rev-vdW-DF2 predicts that NH2 adsorbed on Ru(0001) precovered with 1.3 chd per nm² (1.59 nm² cell, chd: 1,3-cyclohexadiene) (remark: this method missed its lab check on clean surfaces; the search may have missed a lower arrangement of the layer; the clean surface's cell may differ in width) has a shift in adsorption energy vs. the clean surface (positive if weaker) of 0.13 eV.